DFT results

Formula & Space group & Case & Functional & Remark & Surface energy γ [J/m^2] \\
\hline
tetragonal SrRhGa3 (1 0 0) & I4mm & film 6.5 angstroms in thickness & WC & doubtful: it includes the strain energy of another functional's geometry & 1.01 \\
Sr3Au2Sn & P4/mmm & (101) surface, 14.4 Å film & SOGGA & doubtful: it includes the strain energy of another functional's geometry & 0.82 \\